DFT results

| compound | space group | system | theory | remark | result |
|---|---|---|---|---|---|
| CdSnBiSb | #8 | - | r²SCAN | - | density of states within about 0.4 eV of the Fermi energy 0.272 states/eV per atom; frequency of the highest optical mode at Γ in the computed cell 165.7 cm^-1 |
| Al<sub>2</sub>InP<sub>3</sub> | #182 | - | GGA-PBEsol | - | density of states within about 0.4 eV of the Fermi energy 0.311 states/eV per atom; frequency of the highest optical mode at Γ in the computed cell 332.6 cm^-1; energy of mixing ΔE<sub>mix</sub> (reference states: AlP and InP, both in space group P63/mmc) 78.62 meV/atom |
| La<sub>6</sub>BiS<sub>12</sub> | #148 | - | BEEF-vdW | doubtful | density of states within about 0.4 eV of the Fermi energy 0.361 states/eV per atom |
| AuGeSb | P213 | - | HISS | doubtful | density of states within about 0.4 eV of the Fermi energy 0.247 states/eV per atom |
| Ta<sub>5</sub>Pt | #10 | - | r²SCAN | - | density of states within about 0.4 eV of the Fermi energy 0.787 states/eV per atom |
| TiRh | #63 | - | HSEsol | - | density of states within about 0.4 eV of the Fermi energy 0.587 states/eV per atom |
| PdCd | #51 | - | vdW-DF3-opt1 | - | density of states within about 0.4 eV of the Fermi energy 0.326 states/eV per atom |
| La<sub>3</sub>Bi<sub>6</sub>SbAs<sub>2</sub> | #12 | (010) biaxial strain, ε = +1% | r²SCAN | - | density of states within about 0.4 eV of the Fermi energy 0.560 states/eV per atom; ΔE vs. the undeformed cell 2.043 meV/atom; ⟨σ<sub>∥</sub>⟩ (tension positive) 1.088 GPa |
| Ti<sub>3</sub>TaSe<sub>6</sub>Te<sub>2</sub> | #10 | lattice parameters set to Hf<sub>3</sub>TaSe<sub>6</sub>Te<sub>2</sub> values | rev-vdW-DF2 | - | density of states within about 0.4 eV of the Fermi energy 0.607 states/eV per atom |
| Sc<sub>2</sub>MoGa<sub>3</sub> | #166 | - | HSE | - | density of states within about 0.4 eV of the Fermi energy 0.487 states/eV per atom; Voigt–Reuss–Hill shear modulus 71.57 GPa; Hill Young's modulus E<sub>H</sub> 178.6 GPa; elastic constant C<sub>11</sub> 191.9 GPa; elastic constant C<sub>12</sub> 71.17 GPa; elastic constant C<sub>13</sub> 73.43 GPa |
| Mg6Hf2ZrIn3 | C2/m | at 4 GPa | GGA-PBEsol | - | density of states within about 0.4 eV of the Fermi energy 0.430 states/eV per atom |
| TiZr2N | Immm | - | GGA-PBEsol | - | density of states within about 0.4 eV of the Fermi energy 0.752 states/eV per atom; frequency of the highest optical mode at Γ in the computed cell 642.7 cm^-1 |
| Ti4Co2Al5Ga | I4/mmm | - | HSE | - | density of states within about 0.4 eV of the Fermi energy 0.462 states/eV per atom; spin polarization near the Fermi level -8.42 %; largest atomic spin magnetic moment 1.099 μ_B; energy of mixing ΔE<sub>mix</sub> (reference states: Ti<sub>2</sub>CoAl<sub>3</sub> and Ti<sub>2</sub>CoGa<sub>3</sub>, both in space group P4/mmm) -52.96 meV/atom |
| PdTe | #63 | - | DFT-LDA | - | density of states within about 0.4 eV of the Fermi energy 0.511 states/eV per atom |
| LaLuH<sub>4</sub> | #129 | 2:2 superlattice | optPBE-vdW | - | density of states within about 0.4 eV of the Fermi energy 0.265 states/eV per atom |
| HfSn<sub>4</sub>Se<sub>9</sub>Te | #156 | - | DFT-LDA | - | density of states within about 0.4 eV of the Fermi energy 0.132 states/eV per atom |
| ordered Sc<sub>3</sub>Ag<sub>2</sub>Al<sub>0.5</sub>In<sub>0.5</sub> | #139 | lattice parameters set to Sc<sub>6</sub>Cu<sub>4</sub>AlIn values | r²SCAN | - | density of states within about 0.4 eV of the Fermi energy 0.692 states/eV per atom |
| La4Rh4PbSi3 | I4mm | on the lattice of Y4Rh4PbSi3 | r²SCAN | - | density of states within about 0.4 eV of the Fermi energy 0.773 states/eV per atom |
| MoTe<sub>3</sub>S<sub>8</sub> | #166 | - | rVV10 | - | density of states within about 0.4 eV of the Fermi energy 0.380 states/eV per atom; spin polarization near the Fermi level 1.05 %; Voigt–Reuss–Hill shear modulus 16.67 GPa; Hill Young's modulus E<sub>H</sub> 43.10 GPa; elastic constant C<sub>11</sub> 102.1 GPa; elastic constant C<sub>12</sub> 31.82 GPa |
| Zr<sub>2</sub>AlB<sub>6</sub> | #166 | - | LAK | - | density of states within about 0.4 eV of the Fermi energy 0.152 states/eV per atom; energy of mixing ΔE<sub>mix</sub> (reference states: ZrB<sub>2</sub> and AlB<sub>2</sub>, both in space group P6/mmm) 63.85 meV/atom |
| Zr3Sc3Ru2Pt4 | I4/mmm | - | r2SCAN+D3(BJ)+SOC | - | density of states within about 0.4 eV of the Fermi energy 0.592 states/eV per atom |
| VCo | #10 | - | r²SCAN | - | density of states within about 0.4 eV of the Fermi energy 0.826 states/eV per atom; frequency of the highest optical mode at Γ in the computed cell 318.7 cm^-1 |
| Zr<sub>2</sub>Sb | #129 | - | HSEsol | - | density of states within about 0.4 eV of the Fermi energy 0.508 states/eV per atom |
| In3Bi2 | C2/m | - | HSE | - | density of states within about 0.4 eV of the Fermi energy 0.346 states/eV per atom |
| Sc<sub>4</sub>Ga<sub>7</sub>Si | #8 | - | GGA-PBEsol | - | density of states within about 0.4 eV of the Fermi energy 0.608 states/eV per atom; frequency of the highest optical mode at Γ in the computed cell 276.6 cm^-1; energy of mixing ΔE<sub>mix</sub> (reference states: ScSi<sub>2</sub> and ScGa<sub>2</sub>, both in space group Cmcm) 27.34 meV/atom |
| CaYPd<sub>6</sub>Au<sub>4</sub> | #71 | - | HSE | - | density of states within about 0.4 eV of the Fermi energy 0.333 states/eV per atom; frequency of the highest optical mode at Γ in the computed cell 254.2 cm^-1 |
| GaB<sub>2</sub>N<sub>2</sub>P | #156 | lattice parameters set to AlB<sub>2</sub>N<sub>2</sub>P values | r2SCAN+D3(BJ) | doubtful | density of states within about 0.4 eV of the Fermi energy 0.095 states/eV per atom |
| Ta2WSnS8 | P3m1 | on the lattice of Ta2WSnSe8 | vdW-DF3-opt2 | - | density of states within about 0.4 eV of the Fermi energy 0.398 states/eV per atom |
| K2PbBi2 | Ibam | - | rev-vdW-DF2 | - | density of states within about 0.4 eV of the Fermi energy 0.646 states/eV per atom; frequency of the highest optical mode at Γ in the computed cell 124.0 cm^-1 |
| Mg2CdSc6Ga3 | Cmmm | - | GGA-PBEsol | - | density of states within about 0.4 eV of the Fermi energy 0.737 states/eV per atom |
| TiNb3S8 | C2/m | - | DFT-LDA | - | density of states within about 0.4 eV of the Fermi energy 0.483 states/eV per atom |
| HfMn<sub>2</sub>Pt<sub>9</sub> | #164 | - | GGA-PBEsol | - | density of states within about 0.4 eV of the Fermi energy 0.703 states/eV per atom; spin polarization near the Fermi level 29.87 %; Voigt–Reuss–Hill shear modulus 101.7 GPa; Hill Young's modulus E<sub>H</sub> 268.6 GPa; elastic constant C<sub>11</sub> 404.2 GPa; elastic constant C<sub>12</sub> 182.0 GPa |